DFT results

HSE06 hybrid DFT predicts that MnAl in #221 ((111) biaxial strain, ε = +1%) has a magnetic moment of 1.84 μB per atom.

HSE12s predicts that CrCo3Ni in Cm (remark: doubtful: it relaxed to a cell whose proportions differ from the given one's by over 8%) has a magnetic moment of 2.37 μB per atom.

r2SCAN+D3(BJ) gives ZrMoS<sub>3</sub>Te in #156 (remark: doubtful: two programs disagree under rVV10) a magnetic moment of 0.13 μB per atom.

PBEsol+SOC gives Mn<sub>3</sub>FeNi<sub>2</sub> in #123 (remark: doubtful: the cells may be in different spin or electronic states, so their differences needn't come from the stated change) a magnetic moment of 2.42 μB per atom.

optB86b-vdW predicts that Y<sub>2</sub>NiAuC in #123 (at the lattice parameters of Y<sub>2</sub>NiCuC) has a magnetic moment of 0.00 μB per atom.

PBEsol+SOC predicts that BaSrRuCdO<sub>6</sub> in #8 has a magnetic moment of 0.20 μB per atom.

HISS gives Sr<sub>2</sub>ZnCuO<sub>4</sub> in #38 a magnetic moment of 0.12 μB per atom.

rVV10 gives Fe5Pt in Cmmm a magnetic moment of 2.23 μB per atom.

LDA+U gives RbFeO6Cl in P312 a magnetic moment of 0.22 μB per atom.

PBEsol+SOC gives Y<sub>3</sub>MoO<sub>6</sub> in #148 a magnetic moment of 0.00 μB per atom.

HSE06 hybrid DFT predicts that RhNiCu<sub>2</sub> in #25 has a magnetic moment of 0.46 μB per atom.

r2SCAN+SOC predicts that CrCoGe in #194 has a magnetic moment of 1.13 μB per atom.